First-principles data

* hexagonal GaN, aluminum–lithium defect pair (Al_{Ga}–Li_{Ga}), charge -1, spin 1/2, about C1 symmetry, nucleus: Li with 3 N at 1.96 to 1.98 Å, part of the defect, 2.45 Å from the atom with the most spin: HSE A(⁷Li) principal value (smallest in magnitude) -1.49 MHz, intermediate-magnitude principal value of the ⁷Li hyperfine tensor -8.84 MHz, largest-magnitude principal value of the ⁷Li hyperfine tensor -8.87 MHz
* intermediate in the aqueous cleavage of the Si-N bond of SiH(OH)2-NHSiH3 (a cluster model of silicon nitride) by H3PO4 with H3O⁺, 3 further explicit waters, etchant at 1 mol/L, its parts already together, associative path; at this point: adduct: ωB97M-V/SMD//B3LYP-D4 Si-N Wiberg bond order (bond to the leaving group) 0.42, IAO net charge q(Si) of the central atom 1.60 e, IAO partial charge of the leaving nitrogen atom -0.94 e
* clean AlN(10-10), surface Al atom (bonded to 3 N, and to F of the adsorbate; 0.8 Å below the adsorbate-free surface's top heavy atom; one of 3 alike) beside reacted F2 (split into 2 × F (on Al)), θ = 1.08 nm⁻²: r²SCAN ΔSCF on r²SCAN+rVV10 geometries (remark: its lab check passed, but had no case like this; its calibration, in a metal, may not carry over; other products may be lower) BE(Al 2p3/2) relative to E_vac of the surface prior to adsorption (single-line experimental calibration) 78.17 eV
* single W adatom on monolayer WSe2 under 1.5% of biaxial tension: r²SCAN+rVV10 (remark: this method missed its lab check on metal adatoms; one such structure, met by chance) atomic adsorption energy with respect to the isolated atom, once incorporated into or reconstructing the surface -4.193 eV
* In diffusion along the coincidence interface of Rh(111) with O-terminated α-quartz SiO2(0001), matched at 13:4 surface cells, rotated by 13.9°, SiO2 strained by -1.5% and -1.5%: r²SCAN (remark: this method missed its lab check; an idealized interface) migration energy of the In–vacancy pair on Rh sites along [-101] 2.21 eV, migration energy of the In–vacancy pair on Rh sites along [1-21] 2.21 eV
* bimolecular gas-phase exchange Ti(CH3)Cl3 + AlI3 → Ti(CH3)Cl2I + AlClI2: collision-limit rate theory on r²SCAN-D4//ωB97X-D3(BJ) (remark: not checked against measurements; no saddle was found, and the real rate may be far lower) base-10 logarithm of an upper limit to the limiting high-pressure rate constant k_∞ in cm³ molecule⁻¹ s⁻¹ at 100 °C -9.8, base-10 logarithm of an upper limit to the limiting high-pressure rate constant k_∞ in cm³ molecule⁻¹ s⁻¹ at 200 °C -9.7, base-10 logarithm of an upper limit to the limiting high-pressure rate constant k_∞ in cm³ molecule⁻¹ s⁻¹ at 300 °C -9.7, base-10 logarithm of an upper limit to the limiting high-pressure rate constant k_∞ in cm³ molecule⁻¹ s⁻¹ at 400 °C -9.6
* TiAl in P4/mmm, cleavage fracture on (101) planes, L1_0 structure, cleaved at an interlayer spacing of 1.42 Å, mixed Ti-Al termination on both surfaces: PBEsol on rescaled r²SCAN geometries (remark: not checked against measurements; may be of another magnetic state) ideal work of separation to form two surfaces relaxed with (1×1) periodicity 4.53 J/m², sum of the unrelaxed surface energies of the two cleavage faces (γ_1 + γ_2) 4.60 J/m², maximum traction under rigid separation (estimated at the r2SCAN peak-traction opening) 25.9 GPa
* HfZrO4 in Pc, F on O's site next to La on Zr's site, polar orthorhombic phase, Hf and Zr in alternate (001) planes, charge -1, spin 1/2, on the O site with 1 Hf and 2 Zr at a mean 2.11 Å, about C1 symmetry, nucleus: Zr with 6 O at 2.11 to 2.42 Å and 1 F at 2.17 Å, with the most spin: DD-PBE0 on HSE06 geometries (remark: this charge is never the stable one) atomic spin population (Voronoi partitioning) 0.462 electrons
* CuAu-I ordered InGaAs2 in P-4m2, Be on Ga's site next to Si on In's site, In and Ga in alternate (001) planes (the real alloy is mostly random), charge 0: r²SCAN (remark: such values missed their lab check; one k-point can split like atoms by about 0.3 eV) defect-induced change in the 3d binding energy of one arsenic atom 4.3 Å from the center of the defect (initial-state model, relative to the perfect crystal) 0.44 eV
* the reaction Ni(iPr-dad)2(g) + 1/2 CH3OH(g) + 12 O2(g) → Ni(s) + 12 CO2(g) + 4 HCN(g) + 1/2 CO(g) + 15 H2(g), iPr-dad: 1,4-diisopropyl-1,4-diazabutadiene: rev-vdW-DF2 (remark: this method missed its lab check, putting depositions too far uphill) reaction energy without zero-point or thermal corrections -36.53 eV, Gibbs free energy change at 200 °C for gaseous reactants and products each at 1 bar -50.71 eV, Gibbs free energy change at 300 °C for gaseous reactants and products each at 1 bar -53.05 eV, Gibbs free energy change at 400 °C for gaseous reactants and products each at 1 bar -55.42 eV
* reaction Ru(Me-amd)2(CO)2* + H* → Ru(Me-amd)(CO)2* + HMe-amd* on Al/Ru-terminated RuAl(110), HMe-amd: N,N'-dimethylacetamidine, Me-amd: N,N'-dimethylacetamidinate: optB88-vdW//rev-vdW-DF2 (remark: the same calculation in rev-vdW-DF2 missed its lab check; only an estimate, as no saddle converged) activation energy relative to the separately adsorbed reactants 1.04 eV
* amorphous Hf2Si2O5N2, reaction Si-O + NH3 → Si-NH2 + H-O of one molecule with one Si-O bond, at one 1.59 Å bond picked for a low transition state, with the attacked Si bonded to 3 O and 1 N, and the leaving O to 1 Si and 1 Hf at an angle of 132° to the bond: r²SCAN+rVV10 (remark: a learned potential made the glass; other bonds change too) ΔZPE of the pre-reaction complex (vs. free molecule + bare glass) 0.13 eV, reaction-energy zero-point correction ΔZPE (free gas and pristine glass as reference) 0.12 eV
* non-crystalline Ga-Zn oxide of metal composition Ga:Zn = 1:5, Zn atom (bonded to 4 O; 3.51 Å from the defect) at an O vacancy (charge +2; the missing O was bonded to 4 Zn; nearest metals Zn at 2.1 Å, Zn at 2.6 Å, Zn at 2.7 Å, Zn at 2.8 Å and Zn at 3.4 Å): HSE06 on r²SCAN geometries (remark: such values missed their lab check; a learned potential made the glass) ⁶⁷Zn quadrupole coupling constant (C_Q) 12.4 MHz
* elementary step Al(CH3CH(CH2)CH3)3F(ads) → Al(CH3CH(CH2)CH3)3(ads) + F(ads) on ZrAl3(110) (D0₂₃ structure, Al termination): harmonic transition-state theory on optB88-vdW//rev-vdW-DF2 (remark: the same calculation in rev-vdW-DF2 missed its lab check on barriers; only an estimate, as no saddle converged; a reactant or product has no intact minimum) log10 k_fwd (s⁻¹) at 200 °C 4.1, log10 k_fwd (s⁻¹) at 300 °C 5.7, log10 k_fwd (s⁻¹) at 400 °C 6.7
* clean (2×2)-reconstructed InN(0001) with indium adatoms, neutral Be atom on In's site, 1.30 nm² supercell: rev-vdW-DF2//r²SCAN+rVV10 (remark: r2SCAN+rVV10 missed its lab check; its electronic state is in doubt; the polar slab has an unscreened field; the reference's carrier lies at the surface, so it depends on that one's depth) segregation energy to an adatom-bearing site of the outermost atomic layer from the fifth (negative values favor segregation) -1.09 eV, segregation energy from the fifth atomic layer to a threefold site in the top atomic layer (negative if favorable) -1.07 eV, segregation energy, E(atomic layer 3) − E(atomic layer 5) -0.23 eV
* non-crystalline Ga-Zn oxide of metal composition Ga:Zn = 1:1, O atom (bonded to 2 Ga and 1 Zn at 1.81 to 1.92 Å), sample 8, generated by quenching, no defect introduced: LAK on r²SCAN geometries (remark: such values missed their lab check; a learned potential made the glass) ¹⁷O NMR quadrupolar coupling parameter C_Q 4.88 MHz